First-principles data

SnRu$_3$Hf$_2$ (P4/mmm) was studied in r²SCAN, where its average interband ε₂ between 800 and 2500 nm equals 22.
NiHfP (Pnma) was studied in r²SCAN, where its average interband ε₂ between 800 and 2500 nm equals 26.